Simulation summary

Task: estimate the r2SCAN result for the 121Sb Mössbauer spectrum of Ba12Pd6Sb in Im-3, cubic.
Answer: isomer shift against InSb (Sb) 0.61 mm/s, quadrupole coupling (Sb) -0.21 mm/s, field gradient Vzz (Sb) 0.48 ×10²¹ V/m² and field gradient's asymmetry (Sb) 0.00